At the r2SCAN meta-GGA level, tetragonal Mg2Pt9In [P4/mmm] shows an elastic constant (C11) of 286 GPa, an elastic constant (C12) of 175 GPa, an elastic constant (C13) of 174 GPa, an elastic constant (C33) of 281 GPa, an elastic constant (C44) of 99.5 GPa and an elastic constant (C66) of 107 GPa.
At the r²SCAN+rVV10 shifted to the HSE06 gap level, monoclinic Tl3Bi2SbSe6 [C2/m] shows a calculated onset above band gap of 0.47 eV, an onset of direct absorption at 10 per μm of 1.56 eV, a direct absorption at 589 nm of 28 per μm and an efficiency of an ideal solar cell 0.5 μm thick by direct absorption of 4.4 %.
At the r2SCAN meta-GGA level, tetragonal TbB4 (terbium tetraboride) [P4/mbm] shows a wavelength (dip in reflectance) of 520 nm and a reflectance (dip in reflectance) of 30 %.
According to r2SCAN meta-GGA, orthorhombic Ti4CuGa [Cmmm] has a states at the Fermi level per eV per atom of its element (Ti 3d) of 0.87, a states at the Fermi level per eV per atom of its element (Cu 3d) of 0.20, a states at the Fermi level per eV per atom of its element (Ga 4s) of 0.021 and a states at the Fermi level per eV per atom of its element (Ga 4p) of 0.71.
At the r²SCAN+rVV10 level, tetragonal K4RhSbCl12 [P4/mmm] shows a volume of 25.9 Å³/atom.
At the r²SCAN+rVV10 level, tetragonal K4OI2 [I4/mmm] shows a formation energy of -1.53 eV/atom.
According to r2SCAN meta-GGA, hexagonal La2Au6Si3 [P-62m] has an elastic constant (C11) of 167 GPa, an elastic constant (C12) of 95.0 GPa, an elastic constant (C13) of 69.8 GPa, an elastic constant (C33) of 149 GPa and an elastic constant (C44) of 19.5 GPa.
According to r2SCAN meta-GGA, orthorhombic DyPdGa2 [Cmcm] has an interband ε2 (3 eV) of 11 and an interband ε2 (5 eV) of 10.
At the r²SCAN+U shifted to the HSE06 gap level, CrMoF5 [P21/c] shows a refractive index at 589 nm (at 20° from c) of 1.54, a refractive index at 589 nm (along b) of 1.56 and a refractive index at 589 nm (at 36° from a) of 1.56.
According to r2SCAN meta-GGA, orthorhombic Ca5CuAu2 [Pbam] has a states at the Fermi level of 0.53 per eV per atom.
According to r²SCAN+rVV10, monoclinic LiCa2BiSe4 [P2/m] has a formation energy of -1.53 eV/atom.
According to r2SCAN meta-GGA, rhombohedral RhPd3Pt3 [R-3] has a resistivity times mean free path along worst axis of 9.06 ×10⁻¹⁶ Ω m² and a spin polarisation of current of 27 %.